Within rMS-RPBEl, BaNbP2O8 [C2/m] is found to have an average DOS within approximately ±0.4 eV of the Fermi level of 0.416 states/eV per atom.

Pb3SSeTe [P21/m, no. 11] was studied in HSE, where its calculated largest gap near EF equals 1.302 eV and its calculated occupied-unoccupied gap equals 1.302 eV.

Within LDA, Ti4AlCN2 [P63/mmc, no. 194] is found to have an average DOS within approximately ±0.4 eV of the Fermi level of 0.426 states/eV per atom.

In experiments on SiTe (amorphous), the optical gap is 1.24 eV (mobility edge to mobility edge transition, pump-probe reflectivity). Within M06-SX, silicon monotelluride (SiTe) [C2, no. 5] is found to have a calculated band-gap energy of 0.81 eV.